monoclinic In1 O4 Rb2 Tl1 (P2/m), (010) in-plane biaxial strain of -1% / r2SCAN0 / calculated band gap Eg: 3.48 eV
monoclinic Au2 Ba1 P6 Si4 Sr1 (Pm) / r2SCAN / ΔHf: -0.53 eV per atom